Relaxed structures from a DFT study of these cases:
- solid Hf(iPr-amd)2Cl2; molecular crystal, hypothetical packing copied from the Zr analogue
- gaseous Hf(iPr-amd)2Cl2; hypothetical packing copied from the Zr analogue

They can include metastable forms, forms that only their symmetry keeps from distorting, and reference structures, such as a clean host or a free molecule. Many lattices were held, and may come from another functional.

The crystal (HfC16H34N4Cl2), relaxed in rev-vdW-DF2 with the lattice free:
{"group": "P2_1/c", "cell": {"a": 9.687, "b": 30.58, "c": 15.863, "beta": 116.53}, "sites": [["C", "4e", 0.0103, 0.6657, 0.1044], ["C", "4e", 0.062, 0.547, 0.4526], ["C", "4e", 0.065, 0.5665, 0.8872], ["C", "4e", 0.072, 0.6764, 0.5524], ["C", "4e", 0.0892, 0.1504, 0.7713], ["C", "4e", 0.1262, 0.7277, 0.2195], ["C", "4e", 0.145, 0.0682, 0.5643], ["C", "4e", 0.1526, 0.6818, 0.1913], ["C", "4e", 0.1775, 0.5901, 0.9735], ["C", "4e", 0.1991, 0.0268, 0.5338], ["C", "4e", 0.2084, 0.52, 0.4784], ["C", "4e", 0.2094, 0.144, 0.2342], ["C", "4e", 0.2143, 0.129, 0.8596], ["C", "4e", 0.2148, 0.5562, 0.7118], ["C", "4e", 0.2216, 0.057, 0.9328], ["C", "4e", 0.2233, 0.6802, 0.4587], ["C", "4e", 0.2332, 0.2373, 0.625], ["C", "4e", 0.2338, 0.6774, 0.5576], ["C", "4e", 0.2435, 0.557, 0.8147], ["C", "4e", 0.2765, 0.1013, 0.6085], ["C", "4e", 0.2989, 0.0736, 0.0325], ["C", "4e", 0.3398, 0.5495, 0.4839], ["C", "4e", 0.3567, 0.5209, 0.8713], ["C", "4e", 0.3642, 0.1141, 0.3984], ["C", "4e", 0.3658, 0.1255, 0.3048], ["C", "4e", 0.3707, 0.6078, 0.2463], ["C", "4e", 0.3754, 0.1403, 0.8706], ["C", "4e", 0.3892, 0.6481, 0.1986], ["C", "4e", 0.3925, 0.6708, 0.7674], ["C", "4e", 0.4011, 0.2465, 0.6466], ["C", "4e", 0.4089, 0.7087, 0.7122], ["C", "4e", 0.4172, 0.2082, 0.1105], ["Cl", "4e", 0.0325, 0.549, 0.2163], ["Cl", "4e", 0.2484, 0.7048, 0.9546], ["Cl", "4e", 0.3503, 0.2355, 0.4003], ["Cl", "4e", 0.3966, 0.01, 0.7864], ["H", "4e", 0.0022, 0.1841, 0.4584], ["H", "4e", 0.0053, 0.6486, 0.5088], ["H", "4e", 0.0094, 0.7067, 0.5196], ["H", "4e", 0.021, 0.6307, 0.0922], ["H", "4e", 0.0249, 0.7277, 0.2338], ["H", "4e", 0.0272, 0.6417, 0.7382], ["H", "4e", 0.0281, 0.5636, 0.3847], ["H", "4e", 0.0341, 0.026, 0.0534], ["H", "4e", 0.0536, 0.083, 0.5004], ["H", "4e", 0.0762, 0.6734, 0.6226], ["H", "4e", 0.0823, 0.5719, 0.5073], ["H", "4e", 0.0951, 0.1703, 0.3866], ["H", "4e", 0.0991, 0.1398, 0.7078], ["H", "4e", 0.1009, 0.0051, 0.4937], ["H", "4e", 0.1015, 0.1862, 0.7766], ["H", "4e", 0.1038, 0.7491, 0.6619], ["H", "4e", 0.1162, 0.1213, 0.2268], ["H", "4e", 0.1308, 0.622, 0.9803], ["H", "4e", 0.1342, 0.5823, 0.671], ["H", "4e", 0.1573, 0.7092, 0.4211], ["H", "4e", 0.159, 0.2385, 0.5485], ["H", "4e", 0.1631, 0.5246, 0.6793], ["H", "4e", 0.165, 0.6509, 0.4179], ["H", "4e", 0.1732, 0.6595, 0.2508], ["H", "4e", 0.1876, 0.1758, 0.2586], ["H", "4e", 0.1915, 0.2384, 0.1597], ["H", "4e", 0.2, 0.5707, 0.0371], ["H", "4e", 0.2023, 0.1423, 0.9208], ["H", "4e", 0.205, 0.1487, 0.1642], ["H", "4e", 0.2159, 0.0752, 0.0625], ["H", "4e", 0.2213, 0.2047, 0.6509], ["H", "4e", 0.2264, 0.7392, 0.2832], ["H", "4e", 0.2354, 0.132, 0.6258], ["H", "4e", 0.2431, 0.5055, 0.5488], ["H", "4e", 0.251, 0.596, 0.2129], ["H", "4e", 0.2526, 0.0352, 0.4877], ["H", "4e", 0.265, 0.0929, 0.386], ["H", "4e", 0.2837, 0.009, 0.5957], ["H", "4e", 0.2873, 0.596, 0.9712], ["H", "4e", 0.2919, 0.646, 0.5885], ["H", "4e", 0.2943, 0.5892, 0.8449], ["H", "4e", 0.306, 0.0114, 0.3438], ["H", "4e", 0.3089, 0.5648, 0.4148], ["H", "4e", 0.3236, 0.6811, 0.8038], ["H", "4e", 0.324, 0.5599, 0.7067], ["H", "4e", 0.3254, 0.1089, 0.5595], ["H", "4e", 0.3349, 0.6428, 0.7221], ["H", "4e", 0.3391, 0.6824, 0.4619], ["H", "4e", 0.3434, 0.2063, 0.0341], ["H", "4e", 0.3476, 0.1063, 0.0364], ["H", "4e", 0.3554, 0.1441, 0.4341], ["H", "4e", 0.3616, 0.5754, 0.5366], ["H", "4e", 0.3686, 0.0877, 0.6739], ["H", "4e", 0.3824, 0.1826, 0.1458], ["H", "4e", 0.3831, 0.5224, 0.9463], ["H", "4e", 0.3848, 0.0948, 0.2746], ["H", "4e", 0.3893, 0.176, 0.8689], ["H", "4e", 0.3924, 0.0513, 0.0772], ["H", "4e", 0.3933, 0.1253, 0.813], ["H", "4e", 0.3983, 0.6157, 0.3201], ["H", "4e", 0.4375, 0.2223, 0.6088], ["H", "4e", 0.4458, 0.5809, 0.247], ["H", "4e", 0.4475, 0.5309, 0.5053], ["H", "4e", 0.4628, 0.7022, 0.3763], ["H", "4e", 0.4653, 0.5241, 0.8654], ["H", "4e", 0.4654, 0.1278, 0.9378], ["H", "4e", 0.4707, 0.0968, 0.4455], ["H", "4e", 0.4946, 0.1602, 0.6781], ["Hf", "4e", 0.1345, 0.0242, 0.7628], ["Hf", "4e", 0.4189, 0.7209, 0.1182], ["N", "4e", 0.0818, 0.0576, 0.6301], ["N", "4e", 0.0958, 0.5521, 0.8178], ["N", "4e", 0.1773, 0.0151, 0.9093], ["N", "4e", 0.1917, 0.0815, 0.8567], ["N", "4e", 0.2883, 0.6812, 0.173], ["N", "4e", 0.3288, 0.7131, 0.6173], ["N", "4e", 0.4915, 0.1562, 0.3211], ["N", "4e", 0.4993, 0.2427, 0.748]]}

A free molecule (16 C, 2 Cl, 34 H, 1 Hf and 4 N atoms), relaxed in rev-vdW-DF2:
57
pbc="F F F"
H 1.236 -4.137 1.272
H 1.095 -4.362 3.04
H 1.945 -2.936 2.378
H -1.396 -1.57 3.58
H 0.371 -1.355 3.725
H -0.412 -2.813 4.395
H -0.086 -2.792 -3.057
H 0.651 -1.2 -3.334
H -0.754 -1.712 -4.316
H -2.295 0.763 -1.914
H -0.675 0.95 -2.633
H -2.039 0.384 -3.641
H -0.214 2.871 2.976
H -0.531 1.168 3.367
H -1.811 2.392 3.623
H -2.978 0.635 0.489
H -3.427 1.065 2.165
H -2.191 -0.19 1.859
H 3.446 2.896 -0.007
H 3.943 1.375 -0.788
H 4.28 2.937 -1.588
H 1.373 1.576 -3.587
H 2.666 0.55 -2.905
H 3.073 2.107 -3.677
H -2.607 -3.313 0.454
H -1.179 -4.23 -0.064
H -2.155 -3.361 -1.271
H -0.203 4.058 -1.213
H 1.048 4.265 0.028
H -0.657 4.107 0.512
H -1.057 -3.532 2.108
H -2.198 -1.683 -2.278
H -1.943 2.78 1.159
H 1.842 3.324 -1.897
Cl 2.231 0.139 2.269
Cl 2.68 -1.441 -0.943
N -0.24 -1.866 1.12
N -0.659 -1.158 -0.945
N -0.403 1.44 0.658
N 1.215 1.608 -0.857
C 1.091 -3.615 2.23
C -0.429 -2.093 3.562
C -0.306 -1.743 -3.311
C -1.587 0.334 -2.639
C -0.985 2.085 2.962
C -2.591 0.774 1.51
C 3.548 2.385 -0.978
C 2.333 1.588 -3.048
C -1.76 -3.315 -0.251
C 0.099 3.755 -0.197
C -0.221 -2.821 2.232
C -1.248 -1.115 -2.279
C -1.495 1.842 1.538
C 2.197 2.297 -1.699
C -0.895 -2.103 -0.036
C 0.288 2.264 -0.128
Hf 0.978 -0.259 0.264
